Computed values

## Cu1 Ra2 S5 U1 (Cmc2_1, orthorhombic)
r2SCAN+rVV10 results
formation energy: -1.75 eV per atom

## Y4OsCl4 (C2/c)
r2SCAN+rVV10 shifted to the HSE06 gap results
refractive index at 589 nm (along b): 3.20
refractive index at 589 nm (nearly perpendicular to the bc plane): 3.27
refractive index at 589 nm (at 7° from c): 4.08